First-principles data

Compound & Space group & Case & Method & Remark & Result \\
\hline
uncovered (111) face of copper & - & N atom (bonded to H, N and C, and to Cu of the surface) of intact adsorbed MeNHNH2, adsorbed at an areal density of 1.14/nm² & r2SCAN on r2SCAN+rVV10 geometries & - & Bader charge of N (ground state) -0.80 e; Bader charge of N (with the core hole, counting its charge) -0.93 e; adsorbate's gain of Bader electrons with the core hole (which overstates the charge transfer) 0.53 \\
splitting of adsorbed CO into carbon and oxygen adatoms on the (111) surface of rhodium precovered with 9.9 CO per square nanometer & - & surface cell area 1.01 nm² & optB88-vdW//rev-vdW-DF2 & not checked against measurements & reaction energy (each species adsorbed separately) 1.71 eV \\
3-hexyne adsorbed on Ru(0001), with a quarter layer of O in hcp hollows (2×2) & - & intact molecule, surface coverage 0.99 nm^-2 & vdW-DF2 & - & shortest bond from adsorbate C to surface Ru 2.12 Å \\
InGaZnO₄ & P2/m & H–Zn complex (Hᵢ–Zn_{Ga}), Ga and Zn ordered in rows, charge +1, spin 1/2, about C1 symmetry, nucleus: Ga with 5 O at 1.85 to 2.14 Å, 1.94 Å from the atom with the most spin & HSE & the isotropic part lacks core polarization & isotropic ⁶⁹Ga hyperfine coupling a -67.7 MHz; axial ⁶⁹Ga hyperfine coupling b (A∥ = a + 2b) 0.99 MHz \\
MoH(CO) adsorbed on Mo(110) & - & - & rev-vdW-DF2 & this method missed its lab check & formation energy (against Mo(s), CH4(g), H2O(g) and H2(g)) 0.83 eV \\
Hf-doped zinc-blende Al₀.₇₅Sc₀.₂₅N (18.8% of cation sites) with 6.25% compensating cation vacancies & - & 0 GPa, Al₂₄Sc₁₂Hf₉N₄₈ quasirandom supercell, single configuration & r2SCAN+rVV10 & - & effective coordination number of N 3.6; mean bond length of N 1.971 Å \\
In-Ga-O in the amorphous phase (In:Ga at. ratio 2:1) & - & O atom (bonded to 2 In and 1 Ga; 3.78 Å from the defect) at interstitial H (charge +1; as a hydroxyl; nearest metals Ga at 2.5 Å, Ga at 2.6 Å, In at 2.7 Å, In at 2.8 Å and In at 2.9 Å) & r²SCAN & not checked against measurements; a learned potential made the glass; without the cell's charged background, about 0.2 eV higher per unit of positive charge; with the core hole its sign may differ & initial-state O 1s binding-energy shift (relative to its element's mean in the defect-free film) -0.28 eV; initial-state O 1s binding-energy shift (relative to the same atom without the defect) 0.08 eV \\
tetragonal (P42/nmc) HfO₂ co-doped with 6.25 at.% Y and 6.25 at.% Ta (cation basis) & - & coherent with the (001) plane of the polar phase at -2% biaxial strain, in its own most stable orientation, one SQS supercell (Hf₂₈Y₂Ta₂O₆₄) & r2SCAN+rVV10 & not checked against measurements; the tetragonal cell is distorted, and is tetragonal only on average & shortest edge of the pseudocubic cell 4.929 Å; middle edge of the pseudocubic cell 5.134 Å; longest edge of the pseudocubic cell 5.262 Å \\